Computed values

crystal  space group  functional  mean distance from V to its 6 nearest neighbours [Å]
NbVCN  Pm  DFT (PBEsol)  2.116